Simulation summary

As₃SbSe₂Te₄ (R3m); evGW0@r2SCAN (remark: doubtful); calculated smallest direct gap: 0.358 eV
In₄As₂PSb (I4̄); DFT-r2SCAN; formation energy: -0.33 eV/atom
YScAu₂Ge₂ (P3m1), +0.8% (0001) biaxial strain; DFT-PBEsol (remark: without LO-TO splitting); highest zone-center phonon: 233 cm-1
YAl₂S₃ (P3̄m1); DFT-r2SCAN; bulk modulus: 84 GPa
Y₂InSi (Amm2); MS1 (remark: doubtful); mean Fermi velocity: 3.678 10⁵ m/s
chalcopyrite CuAlSe₂ (I4̄2d), +0.75% [110] uniaxial strain; DFT-PBEsol; energy relative to the unstrained cell: 0.298 meV/atom; uniaxial stress, positive in tension: 0.599 GPa
Sr₆ZrO₈ (Fm3̄m), at 2 gigapascals; DFT-HSE06; volume: 17.1 Å³/atom
CuNi2Co3 (P4/mmm); DFT-r2SCAN; magnetic moment: 1.16 μB/atom
RbLuTe₂ (R3̄m); DFT-r2SCAN; lowest optical phonon at the zone centre (negative if imaginary): 63.26 cm⁻¹; mean electronic relative permittivity: 5.815; long-wavelength refractive index (mean over directions): 2.411; birefringence (extraordinary less ordinary index): -0.354
Rb₄Li₂BiSb (Amm2), -3% [001] uniaxial strain; HSE12; lowest optical phonon at the zone centre (negative if imaginary): 40.68 cm⁻¹
Sr₂La₂Ag₂Se₃S₃ (Cm); DFT-r2SCAN; formation energy: -1.83 eV/atom
In4GaAs5 (I-4); TASK; hole mass (harmonic mean over directions): 0.098 m_e
La₃Y₃Zn₃Mg₂Al (Imm2); MACE-MPA-0 (machine-learned potential); shear modulus (Hill average): 23.36 GPa; Young's modulus (Hill average): 59.91 GPa; Poisson's ratio (Hill average): 0.282; longitudinal speed of sound in a polycrystal: 3.920 km/s; transverse speed of sound in a polycrystal: 2.159 km/s; elastic Debye temperature: 240.7 K
NbRuRhAl (P4mm); OFR2; volume: 14.4 Å³/atom
ordered Sc₀.₇₅Al₀.₂₅N (Cmmm); DFT (LDA); formation energy: -2.10 eV/atom
HfZrMo₂Ge₂ (I4mm); DFT-PBEsol; bulk modulus: 173 GPa
Y₆P₃TeS₂ (C2/m), shear strain of +3.38% between the [100] and [010] directions; PET-OMAD-S (machine-learned potential); energy relative to the unstrained cell: 4.239 meV/atom; shear stress: 1.825 GPa
Na₂Te₅ (C2/m); DFT-PBEsol; volume: 32.3 Å³/atom
NbAu₄ (I4/m); HISS; volume: 17.2 Å³/atom
Sc₅Co₄Cu (P4/mmm); DFT-PBEsol (remark: without LO-TO splitting); highest zone-center phonon: 316 cm-1
W2AlGaS8 (Cm); DFT-HSE06; calculated band gap: 0.49 eV
CsRb₂Ir₃Se₆ (Cm); DFT-PBEsol (remark: doubtful); mean electronic relative permittivity: 10.60; long-wavelength refractive index (mean over directions): 3.256
Gd₃ScO (Pm3̄m), -1.2% (001) biaxial strain; DFT-HSE06 (remark: not the ground state); magnetic moment: 4.94 μB/atom
GaAl₃PAs₃ (Amm2), +1.5% (001) biaxial strain; DFT-HSE06; calculated smallest direct gap: 1.841 eV
NbRu₇ (Cmm2); PET-OMat-S (machine-learned potential) (remark: without LO-TO splitting); highest zone-center phonon: 231 cm-1
Si₂CSn (Fmm2), (010) in-plane biaxial strain of +3%, no out-of-plane cell relaxation; HISS; calculated smallest direct gap: 0.577 eV; energy relative to the unstrained cell: 28.06 meV/atom; mean in-plane stress, positive in tension: 7.644 GPa
Ag2Ga2S3Te (C2), +3% biaxial strain in the (001) plane, other dimensions held; TASK; calculated smallest direct gap: 1.838 eV
Pb4SeTe3 (Pmmm); r2SCAN0+SOC; volume: 32.9 Å³/atom
Sn3Ge3Pb4 (R3m); PET-OMat-S (machine-learned potential); lowest optical phonon at the zone centre (negative if imaginary): 12.69 cm⁻¹
elpasolite K₂LiAlH₆, at 4.5 gigapascals; M06-2X; calculated band gap: 6.32 eV
Sr₄PbS₅ (I4/mmm); DFT-r2SCAN (remark: without LO-TO splitting); highest zone-center phonon: 257 cm-1
TiAu₅ (P6̄2m); PET-OMat-S (machine-learned potential); bulk modulus: 140 GPa